Formula & Case & Theory & Remark & Result \\
\hline
surface reaction C2H2* → CHC* + H* on the Ni-terminated δ-Ni2Si(100) surface (axes b < a < c) & - & rev-vdW-DF2 & not checked against measurements & ΔE_rxn (species adsorbed separately) 0.55 eV \\
amorphous-phase CaMgSi2O6 & reaction Mg-O + H2O → Mg-OH + H-O of one molecule with one Mg-O bond, at one 1.97 Å bond picked as typical, with the attacked Mg bonded to 6 O, and the leaving O to 1 Si, 1 Mg and 1 Ca at angles of 101° and 129° to the bond & r2SCAN on r2SCAN+rVV10 geometries & the same calculation in r2SCAN+rVV10 missed its lab check on reaction energies; a learned potential made the glass; other bonds change too; the search is unsure in glasses with a metal; the attacked bond doesn't fully break & ΔrE relative to the infinitely separated molecule and glass, negative if exoergic 0.40 eV \\
a-C:H with a hydrogen content of 36 at.% (simulation cell C96H54) & reaction C=C + H2O → C(OH)-CH of one molecule with one C=C bond, 3 typical bonds, averaged & r2SCAN on r2SCAN+rVV10 geometries & the same calculation in r2SCAN+rVV10 missed its lab check on reaction energies; the glass is a bond-switching model & ΔrE relative to the infinitely separated molecule and glass, negative if exoergic 0.79 eV \\
reaction Si2H6* + I* → SiH3SiH2* + HI* on Si-terminated ZrSi2(021) (axes c < a < b) & - & rev-vdW-DF2 & not checked against measurements; a pose with a barely broken bond is lower & ΔE_rxn (species adsorbed separately) 0.56 eV \\
reaction MoCp2Cl2* + Al(CH3)3* → MoCp2Cl* + Al(CH3)3Cl* on Mo(110) & - & r2SCAN+rVV10//rev-vdW-DF2 & this method puts whole depositions too far uphill; a pose with a barely broken bond is lower & ΔE_rxn (species adsorbed separately) -2.10 eV \\
the reaction NH2* → NH* + H* on Si-terminated IrSi(011) (axes b < a < c) & - & optB88-vdW//rev-vdW-DF2 & not checked against measurements & ΔE_rxn (species adsorbed separately) 1.19 eV \\
the reaction CH3CH2CO* → CH3CHCO* + H* on Co(0001) & - & rev-vdW-DF2 & not checked against measurements & ΔE_rxn (species adsorbed separately) 0.06 eV \\
SiCH2CHCH2* -> CH2CHCH2* + Si* on CoSi2(111) with Si termination & - & rev-vdW-DF2 & not checked against measurements & ΔE_rxn (species adsorbed separately) 0.15 eV \\
adsorbate-free Si(001)-(2×1) & reaction Si2Cl6(g) → SiCl3* + SiCl3* (dissociative adsorption; the two halves go to the two atoms of one dimer) at whichever two nearby dimer atoms give the lowest path (bare Si and bare Si), 2.36 nm² surface cell & HSE06-D3(BJ)//r2SCAN+rVV10 & not checked against measurements & reaction energy relative to the separated reactants -3.28 eV \\
reaction Ti(NH2)(Cp)* + H* → Ti(NH2)* + CpH* on N/Ti-terminated TiN(100) & - & RPBE//rev-vdW-DF2 & this method puts whole depositions too far uphill & ΔE_rxn (species adsorbed separately) 2.36 eV \\
formation of cyclo[C(CH2CH3)CH2CH2CH2CH2CH]* and H* from cyclo[C(CH2CH3)CH2CH2CH2CH2CH2]* on the Ru(0001) facet & - & rev-vdW-DF2 & not checked against measurements & ΔE_rxn (species adsorbed separately) -0.62 eV \\
dissociation step *SiF3CH3 → *CH3 + *SiF3 on the (111) facet of Ir & - & rev-vdW-DF2 & not checked against measurements & ΔE_rxn (species adsorbed separately) -0.74 eV \\